Q: What does r2SCAN+rVV10 give for a top Sc atom (originally bonded to 5 F) carrying 1 NH3 on ScF$_{3}$(100) at its fivefold site (periodic surface cell, 1.62 nm² in area)?
A: The Bader charge on Sc is 2.26 e, the net Bader charge of all ligands is 0.10 e, the outward displacement of the Sc atom is 0.04 Å, the shortest bond length between the Sc atom and the surface is 2.00 Å and the residual coordination number of the Sc atom to the surface is 5.